Simulation summary

Sc3Zn2In (P4/mmm) was studied in LDA, where its density of states within about 0.4 eV of the Fermi energy equals 0.783 states/eV per atom. A Bi-on-Sn substitution in Ca$_3$PtGa$_3$Sn$_2$ (P31m) (site fraction 1/6) was studied in mBEEF (remark: doubtful: it includes the strain energy of another functional's geometry), where its substitution energy equals -0.36 eV. CrPdPt$_2$ (P4/mmm) was studied in MACE-MPA-0 (machine-learned potential), where its V/N equals 15.1 Å³/atom. A (11-20) slab of LaY$_4$Al$_2$ (~8 Å thick, indexed on the ordered crystal's axes) was studied in r²SCAN, where its density of states within about 0.2 eV of the Fermi energy equals 1.229 states/eV per atom.